1. thermal ALD of NiSi2 on Si-terminated NiSi2(111) from Ni(CH2CHCH2)Cp, then Si2H6, doses: 10 Pa for 2 s then 100 Pa for 10 s, with 5 s purges: a mean-field microkinetic model on optB88-vdW//rev-vdW-DF2 (worse than guessing on published processes) (remark: this model missed its lab check; growth from the precursor alone may be false; the model has no sink for the precursor's carbon, so any that stays limits growth; self-limited growth, off the film's composition; the amount may depend on the film's assumed reach) net Ni GPC at 100 °C 7.7 atoms/nm², net Si GPC at 100 °C 7.5 atoms/nm²
2. Al-terminated θ-CuAl2(110) / L12 Al3Sc(111) junction, lowest layer listed first, 4 and 3 surface cells matched, strain within 2.1%, close-packed rows parallel: LAK + Landauer transport (remark: the same calculation in r2SCAN missed its lab check on sharp joins of pure metals; an idealized interface) areal resistance 1.84 fΩ m², mean electron reflectivity (incidence from the lower CuAl2) 65.8 %, mean electron reflection probability, upper Al3Sc side 45.1 %, specific Landauer conductance (per unit area) 0.3021 ×10¹⁵ S/m²
3. N substituting for O at a (11-20)-oriented 180° domain wall in R3c LiNbO3, Y wall, q = -1, defect at rhombohedral fractional coordinates (0.875, 0.25, 0.625) of the non-polar parent, wall area per defect 82 Å²: PBEsol on r2SCAN+rVV10 geometries (remark: not checked against measurements) Eb of the pristine domain wall (same wall area) 0.172 eV
4. amorphous Al2O3 with 7.2 OH groups/nm², C atom (bonded to 2 C and N) of intact adsorbed aniline, coverage 0.90 × 10¹⁴ cm⁻²: r2SCAN+rVV10 (remark: one small patch, and a learned potential made the glass; the surface is metastable, as it has a lower form) carbon–carbon bond length 1.39 Å, length of the C–N bond 1.44 Å, z coordinate relative to the highest non-hydrogen atom of the slab without adsorbate 0.6 Å
5. aniline adsorbed on bare monoclinic HfO2(001), molecularly adsorbed at 0.95 per nm²: RPA+rSE@PBEsol//r2SCAN+rVV10 (remark: not checked against measurements; the surface is metastable, as it has a lower form) energy of adsorption, negative when adsorption is favorable -1.69 eV
6. a Si dangling bond (backed by two O and one Si) with added Cl near the interface of SiO2 on Si0.75Ge0.25(110) strained to Si, 1.4 Å into the amorphous SiO2 from interface 1: HSE06 (remark: one site in one model; shallow levels aren't counted; a lower structure may be missing) equilibrium defect charge state across the full band gap of Si0.75Ge0.25 0.00 e
7. (2×2)-O_hcp/Ru(0001) at θ_O = 0.25, Si atom (bonded to 4 Cl) of intact adsorbed SiCl4, coverage 0.99 × 10¹⁴ cm⁻²: r2SCAN on r2SCAN+rVV10 geometries (remark: at best metastable, as a reacted form is lower) atoms-in-molecules (AIM) charge on Si in the ground state 2.88 e, Bader charge on Si in the core-hole state, including the charge of the hole 2.02 e, number of electrons gained by the adsorbate on core-hole formation from Bader analysis, which overestimates the charge transfer 0.77
8. Cu [Fm-3m, No. 225], one fluorine atom captured by a single vacancy, F at a site neighboring 12 Cu: RPBE on rescaled r2SCAN geometries (remark: not checked against measurements) binding energy of interstitial fluorine to the vacancy excluding ZPE (positive for attraction) 1.86 eV
9. NiAl(110) (clean surface), surface Al atom (bonded to 6 Ni and 4 Al, and to O of the adsorbate; level with the adsorbate-free surface's top heavy atom) beside intact adsorbed hexafluoroacetylacetone (enol), coverage 1.08 × 10¹⁴ cm⁻²: PBEsol ΔSCF on r2SCAN+rVV10 geometries (remark: its lab check passed, but had no case like this; its calibration, in a metal, may not carry over) Al 2p3/2 core-electron binding energy (CEBE) from EF on a scale anchored to one measured line 72.85 eV
10. AlN (wurtzite), Er content 33.3% of cation sites, zero stress, one Al32Er16N48 special quasirandom structure (SQS), single-domain: HSE06 (remark: the same calculation in r2SCAN+rVV10 missed its lab check) piezoelectric tensor component d33 16.7 pm/V, piezoelectric tensor component d31 -7.1 pm/V, piezoelectric tensor component d15 -4.4 pm/V, effective piezoelectric coefficient d33,f of a clamped film along c 9.11 pm/V
11. low-density amorphous InGaZnO4 (5.53 g/cm³), O atom (bonded to 2 In, 1 Ga and 1 Zn; to 1 In, 1 Ga and 2 Zn without the defect; 3.09 Å from the defect) at an O vacancy holding one H (charge -1; as H on metal; the missing O was bonded to 1 In and 2 Zn; nearest metals Zn at 1.2 Å, In at 1.9 Å, Zn at 2.1 Å, Ga at 3.1 Å and Zn at 3.7 Å): HSE06 on r2SCAN geometries (remark: such values missed their lab check; a learned potential made the glass; metals trap two of the electrons, and in HSE06 such forms are almost never as stable as charge +1; includes a lasting rearrangement of the glass) NQCC C_Q for ¹⁷O -3.90 MHz
12. Ge [Fd-3m, No. 227], antimony at a substitutional germanium site at the extrinsic stacking fault on the (111) plane, defect charge of +1: r2SCAN (VASP) (remark: not checked against measurements) segregation energy at the site closest to the fault plane (negative = bound) -0.024 eV, segregation energy at the lowest-energy site near the fault (negative = bound) -0.054 eV
13. 4H-SiC [P63mc], Na on Si's site, 4H polytype, quasi-cubic (k) Si site, charge -3, no free-carrier scattering, averaged over directions: HSE06 (partly with r2SCAN force constants) + T-matrix and Boltzmann transport (remark: the same calculation in r2SCAN missed its lab check on dopants that give free carriers; the defect's scattering is probably a little low; from a small supercell, whose images affect the defect strongly) threshold defect concentration (10% decrease in lattice thermal conductivity κ_lat, 300 K) 5.2e+18 per cm³, threshold defect concentration (50% decrease in lattice thermal conductivity κ_lat, 300 K) 9.9e+19 per cm³
14. HfO2 with the monoclinic P21/c structure, Ca acceptors on 3.12% of the cation sublattice, O-site vacancies (1.56%) providing charge compensation, lattice-matched to the polar phase's (001) plane under -1% biaxial strain, own minimum-energy orientation, cation disorder from a single Hf31CaO63 SQS: r2SCAN+rVV10 mean net Bader charge of Ca 1.57 e, mean net Bader charge of Hf 2.71 e, mean net Bader charge of O -1.36 e
15. ZrCp(NMe2)3 adsorbed on dried amorphous SiO2, with strained, exposed Si and 1.4 free OH per nm², molecularly adsorbed at 0.69 per nm²: r2SCAN+rVV10 (remark: this method missed its lab check; partly dissociated, with a bond stretched by over 18%; one small patch, and a learned potential made the glass; the surface is metastable, as it has a lower form; at best metastable, as a reacted form is lower in r2SCAN+rVV10) energy of adsorption, negative when adsorption is favorable -3.48 eV
16. three-reactant thermal ALD of iridium on the Ir(111) facet, with an IrCl(CO)3 dose, then an O2 dose, then a NH3 dose, doses: 10 Pa for 2 s then 100 Pa for 10 s then 100 Pa for 10 s, with 5 s purges: a mean-field microkinetic model on optB88-vdW//rev-vdW-DF2 (worse than guessing on published processes) (remark: this model missed its lab check; the model has no sink for the precursor's carbon, so any that stays limits growth; no growth of Ir; that may be false, as this functional puts deposition too far uphill) net Ir GPC at 100 °C 0.0072 atoms/nm²
17. N dangling bond (backed by three Ga) near the interface of Al2O3 on GaN(0001), defect 1.3 Å deep in GaN from Al2O3/GaN interface 2, (000-1) N face, EF − EV = 0 in GaN, vs. molecular H2: HISS (remark: one site in one model; not checked against measurements) formation energy of the charge state 0 defect from the hydrogen-passivated site 2.58 eV, formation energy of the charge state -1 defect from the hydrogen-passivated site 4.36 eV
18. Σ5 (310)[001] symmetric tilt grain boundary in rock-salt ZrN: RPBE (remark: not checked against measurements) GBE (grain boundary energy) 1.743 J m⁻²
19. monoclinic O2Zr [P2_1/c, No. 14], substitutional Rh impurity at the Zr site (Rh_Zr), M_tot = 2 μ_B at q = +1, M_tot = 1 μ_B at q = 0: DD-r2SCAN (remark: the host also self-traps holes; such values missed their lab check) photon energy of vertical emission on hole capture at charge 0, if radiative 0.56 eV, vertical photoionization energy for hole emission from charge state +1 2.26 eV
20. OZn, interstitial Li (Li_i), defect charge of +1: r²SCAN q_Bader(O) averaged over 3 atoms 1.9 Å from the defect center -1.32 e, q_Bader(Zn) averaged over 3 atoms 2.4 Å from the defect center 1.25 e, q_Bader(Zn) averaged over 3 atoms 2.5 Å from the defect center 1.25 e, Bader partial charge q on one oxygen atom lying 2.5 Å from the defect center -1.28 e, q_Bader(O) averaged over 2 atoms 2.6 Å from the defect center -1.28 e, q_Bader(O) averaged over 3 atoms 3.8 Å from the defect center -1.27 e
21. gas-phase reaction MoCl5(SMe) → MoCl5 + SMe: ωB97M(2)//PBE0-D3(BJ) (remark: not checked against measurements; the program warned about an electronic state) bond dissociation enthalpy (BDE) at 298 K 87.9 kJ mol⁻¹
22. HfN [Fm-3m], Ta migration by the vacancy mechanism, on Hf's site, paired with a vacancy of Hf, rich limits set by the pure elements or spontaneous vacancies, ignoring other compounds: optB86b-vdW on r2SCAN geometries (remark: the same calculation in r2SCAN missed its lab check; diffusion in real samples may be far faster) activation energy of diffusion with equilibrium vacancies, Hf-rich 6.25 eV, activation energy of diffusion with equilibrium vacancies, N-rich 4.59 eV
23. InGaZnO4:Ge (R3m, 25% substitution on the Ga site, [Ge] = 3.1×10²¹ cm⁻³), crystal with separate Ga and Zn layers, neutral dopants in a periodic supercell, undoped r2SCAN lattice parameters, without SOC: TASK on r2SCAN geometries (remark: not checked against measurements) impurity potential seen by electrons 2.69 eV from EC at a crystal momentum transfer of 1.12 Å⁻¹ (rms matrix element × V_cell) 73 eV Å³
24. breakdown of AlH2(CH2CHCH2) already adsorbed on Al/Co-terminated CoAl(110) into AlH2* and CH2CHCH2*: optB88-vdW//rev-vdW-DF2 (remark: the same calculation in rev-vdW-DF2 missed its lab check) activation barrier relative to the adsorbed reactant 0.62 eV, transition-state energy referenced to the vapor-phase reactant -2.82 eV
25. reaction W(N(CH3)2)2* + O* → W(CH3NCH2)(N(CH3)2)* + OH* on W(110): rev-vdW-DF2 breaking C-H bond distance at the TS 1.57 Å, d(H–O) at the transition state for the incipient bond 1.17 Å, abs(ν_imag) at the TS, rigid slab 1111 1/cm, transition-state net Bader charge of the adsorbate -1.41 e, ΔZPE‡ (forward) -0.17 eV
26. the gas-phase reaction BMe2(NHMe) → BHMe2 + HN=CH2: transition-state theory on ωB97M-V//PBE0-D3(BJ) (remark: not checked against measurements) log10(k∞/s⁻¹) at 200 °C -15.7, log10(k∞/s⁻¹) at 300 °C -10.7, log10(k∞/s⁻¹) at 400 °C -7.1
27. RuAl [Pm-3m], in shear on (112) along [11-1], other stresses relaxed: r²SCAN (remark: run without spin, though a magnetic state lies lower at the highest stress; past the first instability in r2SCAN) shortest Ru–Al bond length at peak stress among bonds present in the unstrained crystal 2.52 Å, max. Ru-Al interatomic distance at max. stress (zero-strain neighbor list) 2.97 Å, min. Ru-Ru distance at max. stress (neighbors defined at zero strain) 2.77 Å, maximum Ru-Ru distance at maximum stress among pairs that are neighbors at zero strain 3.19 Å, min. Al-Al distance at max. stress (neighbors defined at zero strain) 2.77 Å, maximum Al-Al distance at maximum stress among pairs that are neighbors at zero strain 3.19 Å
28. Co on Mo's site in free-standing monolayer 2H-MoS2: rev-vdW-DF2 (remark: not checked against measurements) ΔHf(q = 0) vs hcp Co and bcc Mo 4.04 eV
29. gaseous TiCl3(SH): PBE0-D3(BJ) dipole moment 0.84 D, ε_HOMO -8.32 eV, computed E_LUMO − E_HOMO 4.73 eV, zero-point correction 34.6 kJ mol⁻¹, standard absolute molar entropy, 298 K 387 J/(mol K), ω of the strongest IR band (harmonic) 498 1/cm
30. Si-Si bond cleavage in SiH2(OH)-SiH2OH (a cluster model of silicon) by HF in aqueous solution, with 3 extra explicit water molecules and 1 M etchant, via an associative route: DLPNO-CCSD(T)/CBS//B3LYP-D4 plus ωB97M-V/SMD solvation (remark: this method missed its lab check) ΔG‡ at 25 °C (maximum rise in G from the reactants or any prior minimum) 73.8 kJ mol⁻¹, log10 of the per-bond transition state theory rate in s⁻¹ at 25 °C in 1 M etchant -0.1
31. V_N near the interfaces of Si3N4 on polar-terminated GaN, 1.2 Å into the amorphous Si3N4 from interface 1, the Ga face, (0001), of GaN against Si3N4, total charge +1, reaction: the N vacancy + H2 → 2 H on its cations: r2SCAN + transition-state theory with a kT/h prefactor (remark: one path at one site in one model; not checked against measurements) log₁₀ of the forward reaction rate (s⁻¹) including zero-point energy at 125 °C 6.6, log₁₀ of the forward reaction rate (s⁻¹) including zero-point energy at 400 °C 9.4, log10 of the reverse-reaction rate per second with zero-point vibrational energy correction, 125 °C -15.6, log10 of the reverse-reaction rate per second with zero-point vibrational energy correction, 400 °C -3.7
32. gas-phase reaction TeH(OtBu) → TeH(OH) + Me2C=CH2: ωB97M-V//PBE0-D3(BJ) in PySCF (remark: not checked against measurements) ΔH_rxn at 298 K 67.3 kJ mol⁻¹